| compound | system | method | remark | result |
|---|---|---|---|---|
| amorphous mixed oxide of indium, gallium and zinc in the atomic proportions 1:4:1 | Zn atom (bonded to 4 O; to 5 O without the defect; 2.81 Å from the defect) at interstitial H (charge -1; as H on metal; nearest metals In at 1.9 Å, In at 2.0 Å, Zn at 2.8 Å, In at 2.9 Å and Ga at 3.2 Å) | DFT (r2SCAN) | not checked against measurements; a learned potential made the glass; usually not the lowest form at this charge; without the cell's charged background, about 0.2 eV higher per unit of positive charge; with the core hole its sign may differ | initial-state Zn 1s binding energy relative to the average for zinc in the defect-free film 0.41 eV; Zn 1s binding energy shift in the initial-state approximation, relative to the same atom without the defect 0.33 eV |
| amorphous InGaZnO4 with a low mass density of 5.24 g cm⁻³ | Zn atom (bonded to 4 O; 2.61 Å from the defect) at interstitial H (charge -1; as H on metal; nearest metals Zn at 1.6 Å, Zn at 2.6 Å, Ga at 2.7 Å, Zn at 3.1 Å and In at 3.1 Å) | DFT (r2SCAN) | not checked against measurements; a learned potential made the glass; usually not the lowest form at this charge; without the cell's charged background, about 0.2 eV higher per unit of positive charge; with the core hole its sign may differ | initial-state Zn 1s binding energy relative to the average for zinc in the defect-free film -0.11 eV; Zn 1s binding energy shift in the initial-state approximation, relative to the same atom without the defect -0.03 eV |
| amorphous In-Ga-Zn oxide (In:Ga:Zn = 1:3:6) | Zn atom (neighbours O at 2.01, 2.08 and 2.11 Å; H at 1.70 Å; nearest metal Ga at 2.97 Å; 1.7 Å from the defect) at interstitial H (charge -1; as H on metal; nearest metals Zn at 1.7 Å, Zn at 1.7 Å, Zn at 2.9 Å, Ga at 3.0 Å and Zn at 3.3 Å) | DFT (r2SCAN) | not checked against measurements; a learned potential made the glass; usually not the lowest form at this charge; includes a lasting rearrangement of the glass; without the cell's charged background, about 0.2 eV higher per unit of positive charge; with the core hole its sign may differ | initial-state Zn 1s binding energy relative to the average for zinc in the defect-free film 0.83 eV; Zn 1s binding energy shift in the initial-state approximation, relative to the same atom without the defect 0.58 eV |
| amorphous In-Ga-Zn oxide (In:Ga:Zn = 3:1:1) | Zn atom (bonded to 4 O; 2.74 Å from the defect) at an O vacancy (charge +2; the missing O was bonded to 1 In and 3 Zn; nearest metals Zn at 2.2 Å, Zn at 2.6 Å, In at 2.7 Å, Zn at 2.7 Å and Zn at 3.3 Å) | DFT (r2SCAN) | not checked against measurements; a learned potential made the glass; without the cell's charged background, about 0.2 eV higher per unit of positive charge; with the core hole its sign may differ | initial-state Zn 1s binding energy relative to the average for zinc in the defect-free film 0.15 eV; Zn 1s binding energy shift in the initial-state approximation, relative to the same atom without the defect 0.01 eV |
| amorphous Ga-Zn-O with Ga:Zn = 1:5 | Zn atom (bonded to 4 O and 1 H; to 4 O without the defect; 2.16 Å from the defect) at interstitial H (charge -1; as H on metal; nearest metals Zn at 1.7 Å, Zn at 2.0 Å, Zn at 2.2 Å, Zn at 3.0 Å and Ga at 3.2 Å) | DFT (r2SCAN) | not checked against measurements; a learned potential made the glass; usually not the lowest form at this charge; without the cell's charged background, about 0.2 eV higher per unit of positive charge; with the core hole its sign may differ | initial-state Zn 1s binding energy relative to the average for zinc in the defect-free film -0.23 eV; Zn 1s binding energy shift in the initial-state approximation, relative to the same atom without the defect -0.23 eV |
| amorphous mixed oxide of indium, gallium and zinc in the atomic proportions 1:1:4 | Zn atom (bonded to 4 O; 2.87 Å from the defect) at interstitial H (charge -1; as H on metal; nearest metals Zn at 1.6 Å, Zn at 1.7 Å, Zn at 2.9 Å, Ga at 3.2 Å and In at 3.5 Å) | DFT (r2SCAN) | not checked against measurements; a learned potential made the glass; usually not the lowest form at this charge; includes a lasting rearrangement of the glass; without the cell's charged background, about 0.2 eV higher per unit of positive charge; with the core hole its sign may differ | initial-state Zn 1s binding energy relative to the average for zinc in the defect-free film 0.59 eV; Zn 1s binding energy shift in the initial-state approximation, relative to the same atom without the defect -0.08 eV |
| amorphous In-Zn oxide (In:Zn = 5:1) | Zn atom (neighbours O at 1.93, 1.94, 2.02 and 2.04 Å; nearest metal In at 3.08 Å), defect-free, quenched sample 1 | DFT (r2SCAN) | not checked against measurements; a learned potential made the glass | initial-state Zn 1s binding energy relative to the average for zinc in the defect-free film 0.18 eV |
| amorphous mixed oxide of indium, gallium and zinc in the atomic proportions 2:1:1 | Zn atom (bonded to 4 O; 3.95 Å from the defect) at an O vacancy holding two H (charge 0; as two H on metals; the missing O was bonded to 1 In, 1 Ga and 2 Zn; nearest metals In at 1.9 Å, Ga at 2.0 Å, Zn at 2.1 Å, Zn at 2.2 Å and Zn at 3.6 Å) | DFT (r2SCAN) | not checked against measurements; a learned potential made the glass; with the core hole its sign may differ | initial-state Zn 1s binding energy relative to the average for zinc in the defect-free film 0.37 eV; Zn 1s binding energy shift in the initial-state approximation, relative to the same atom without the defect 0.05 eV |
| amorphous mixed oxide of indium, gallium and zinc in the atomic proportions 4:2:3 | Zn atom (bonded to 4 O; 2.53 Å from the defect) at interstitial H (charge -1; as H on metal; nearest metals Ga at 1.8 Å, In at 1.8 Å, Zn at 2.5 Å, In at 2.8 Å and Ga at 2.8 Å) | DFT (r2SCAN) | not checked against measurements; a learned potential made the glass; usually not the lowest form at this charge; without the cell's charged background, about 0.2 eV higher per unit of positive charge; with the core hole its sign may differ | initial-state Zn 1s binding energy relative to the average for zinc in the defect-free film 0.51 eV; Zn 1s binding energy shift in the initial-state approximation, relative to the same atom without the defect 0.27 eV |
| amorphous In-Zn-O with In:Zn = 1:3 | Zn atom (bonded to 4 O; 2.69 Å from the defect) (the lower in shift of 2 such) at an O vacancy holding one H (charge +1; as H on metal; the missing O was bonded to 2 In and 1 Zn; nearest metals Zn at 1.8 Å, In at 2.1 Å, Zn at 2.7 Å, In at 2.7 Å and Zn at 2.9 Å) | DFT (r2SCAN) | not checked against measurements; a learned potential made the glass; includes a lasting rearrangement of the glass; without the cell's charged background, about 0.2 eV higher per unit of positive charge; with the core hole its sign may differ | initial-state Zn 1s binding energy relative to the average for zinc in the defect-free film -0.18 eV; Zn 1s binding energy shift in the initial-state approximation, relative to the same atom without the defect 0.14 eV |
| amorphous mixed oxide of indium, gallium and zinc in the atomic proportions 5:1:3 | Zn atom (bonded to 5 O; 3.98 Å from the defect) at an O vacancy holding two H (charge +2; as one H on metal and a hydroxyl; the missing O was bonded to 3 In and 1 Zn; nearest metals In at 2.0 Å, In at 2.5 Å, In at 2.6 Å, Zn at 2.6 Å and In at 3.6 Å) | DFT (r2SCAN) | not checked against measurements; a learned potential made the glass; without the cell's charged background, about 0.2 eV higher per unit of positive charge; with the core hole its sign may differ | initial-state Zn 1s binding energy relative to the average for zinc in the defect-free film 0.13 eV; Zn 1s binding energy shift in the initial-state approximation, relative to the same atom without the defect 0.15 eV |
| amorphous In-Ga-Zn oxide (In:Ga:Zn = 5:1:6) | Zn atom (bonded to 4 O; to 5 O without the defect; 3.66 Å from the defect) at an O vacancy holding two H (charge +2; as one H on metal and a hydroxyl; the missing O was bonded to 1 In and 3 Zn; nearest metals Zn at 1.8 Å, In at 2.0 Å, Zn at 2.4 Å, Zn at 2.4 Å and In at 3.6 Å) | DFT (r2SCAN) | not checked against measurements; a learned potential made the glass; includes a lasting rearrangement of the glass; without the cell's charged background, about 0.2 eV higher per unit of positive charge; with the core hole its sign may differ | initial-state Zn 1s binding energy relative to the average for zinc in the defect-free film -0.16 eV; Zn 1s binding energy shift in the initial-state approximation, relative to the same atom without the defect -0.05 eV |
| amorphous Ga-Zn-O with Ga:Zn = 1:2 | Zn atom (bonded to 4 O; 2.62 Å from the defect) at interstitial H (charge -1; as H on metal; nearest metals Zn at 1.7 Å, Zn at 1.7 Å, Zn at 2.6 Å, Ga at 2.6 Å and Zn at 3.4 Å) | DFT (r2SCAN) | not checked against measurements; a learned potential made the glass; usually not the lowest form at this charge; without the cell's charged background, about 0.2 eV higher per unit of positive charge; with the core hole its sign may differ | initial-state Zn 1s binding energy relative to the average for zinc in the defect-free film 0.19 eV; Zn 1s binding energy shift in the initial-state approximation, relative to the same atom without the defect 0.13 eV |
| amorphous mixed oxide of indium, gallium and zinc in the atomic proportions 1:1:2 | Zn atom (bonded to 4 O; 2.91 Å from the defect) at an O vacancy (charge 0; the missing O was bonded to 1 In, 1 Ga and 2 Zn; nearest metals Zn at 1.8 Å, Ga at 2.1 Å, In at 2.5 Å, Zn at 2.6 Å and Zn at 2.9 Å) | DFT (r2SCAN) | not checked against measurements; a learned potential made the glass; with the core hole its sign may differ | initial-state Zn 1s binding energy relative to the average for zinc in the defect-free film -0.21 eV; Zn 1s binding energy shift in the initial-state approximation, relative to the same atom without the defect -0.06 eV |
| amorphous In-Ga-Zn oxide (In:Ga:Zn = 3:1:2) | Zn atom (bonded to 4 O; to 5 O without the defect; 3.61 Å from the defect) at an O vacancy holding one H (charge -1; as H on metal; the missing O was bonded to 2 In, 1 Ga and 1 Zn; nearest metals Zn at 1.9 Å, Ga at 2.0 Å, In at 2.1 Å, In at 2.4 Å and Ga at 3.4 Å) | DFT (r2SCAN) | not checked against measurements; a learned potential made the glass; it may ionize in a larger cell; metals trap two of the electrons, and in HSE06 such forms are almost never as stable as charge +1; without the cell's charged background, about 0.2 eV higher per unit of positive charge; with the core hole its sign may differ | initial-state Zn 1s binding energy relative to the average for zinc in the defect-free film 0.43 eV; Zn 1s binding energy shift in the initial-state approximation, relative to the same atom without the defect 0.28 eV |
| amorphous In-Ga-Zn oxide (In:Ga:Zn = 4:1:1) | Zn atom (bonded to 4 O; 2.43 Å from the defect) at interstitial H (charge +1; as a hydroxyl; nearest metals Zn at 2.4 Å, In at 2.5 Å, In at 2.6 Å, In at 2.7 Å and In at 2.7 Å) | DFT (r2SCAN) | not checked against measurements; a learned potential made the glass; without the cell's charged background, about 0.2 eV higher per unit of positive charge; with the core hole its sign may differ | initial-state Zn 1s binding energy relative to the average for zinc in the defect-free film -0.02 eV; Zn 1s binding energy shift in the initial-state approximation, relative to the same atom without the defect 0.04 eV |
| amorphous In-Ga-Zn oxide (In:Ga:Zn = 2:2:1) | Zn atom (bonded to 4 O; 3.15 Å from the defect) at interstitial H (charge -1; as H on metal; nearest metals In at 1.9 Å, In at 2.0 Å, Zn at 2.5 Å, Ga at 2.7 Å and Zn at 3.1 Å) | DFT (r2SCAN) | not checked against measurements; a learned potential made the glass; usually not the lowest form at this charge; includes a lasting rearrangement of the glass; without the cell's charged background, about 0.2 eV higher per unit of positive charge; with the core hole its sign may differ | initial-state Zn 1s binding energy relative to the average for zinc in the defect-free film -0.02 eV; Zn 1s binding energy shift in the initial-state approximation, relative to the same atom without the defect 0.11 eV |
| amorphous In-Zn-O with In:Zn = 1:5 | Zn atom (with a share of the trapped electrons; neighbours O at 1.90 and 2.08 Å; nearest metal Zn at 2.73 Å; 2.59 Å from the defect) at an O vacancy holding one H (charge -1; as H on metal; the missing O was bonded to 4 Zn; nearest metals Zn at 1.8 Å, Zn at 1.9 Å, Zn at 2.4 Å, Zn at 2.6 Å and Zn at 3.2 Å) | DFT (r2SCAN) | not checked against measurements; a learned potential made the glass; it may ionize in a larger cell; metals trap two of the electrons, and in HSE06 such forms are almost never as stable as charge +1; without the cell's charged background, about 0.2 eV higher per unit of positive charge; with the core hole its sign may differ | initial-state Zn 1s binding energy relative to the average for zinc in the defect-free film 1.05 eV; Zn 1s binding energy shift in the initial-state approximation, relative to the same atom without the defect 0.80 eV |
| amorphous In-Zn-O with In:Zn = 1:1 | Zn atom (bonded to 4 O; 2.53 Å from the defect) at interstitial H (charge -1; as a hydroxyl; nearest metals Zn at 2.5 Å, Zn at 2.6 Å, Zn at 2.7 Å, In at 2.8 Å and Zn at 3.0 Å) | DFT (r2SCAN) | not checked against measurements; a learned potential made the glass; it may ionize in a larger cell; metals trap two of the electrons, and in HSE06 such forms are almost never as stable as charge +1; includes a lasting rearrangement of the glass; without the cell's charged background, about 0.2 eV higher per unit of positive charge; with the core hole its sign may differ | initial-state Zn 1s binding energy relative to the average for zinc in the defect-free film -0.18 eV; Zn 1s binding energy shift in the initial-state approximation, relative to the same atom without the defect -0.14 eV |
| amorphous In-Ga-Zn oxide (In:Ga:Zn = 2:1:2) | Zn atom (neighbours O at 1.97, 1.99 and 2.05 Å; H at 1.63 Å; nearest metal Zn at 2.85 Å; 1.63 Å from the defect) at an O vacancy holding two H (charge 0; as two H on metals; the missing O was bonded to 1 In, 1 Ga and 2 Zn; nearest metals Zn at 2.0 Å, Zn at 2.0 Å, Ga at 2.5 Å, In at 2.8 Å and Zn at 3.1 Å) | DFT (r2SCAN) | not checked against measurements; a learned potential made the glass; includes a lasting rearrangement of the glass; with the core hole its sign may differ | initial-state Zn 1s binding energy relative to the average for zinc in the defect-free film 0.98 eV; Zn 1s binding energy shift in the initial-state approximation, relative to the same atom without the defect 0.79 eV |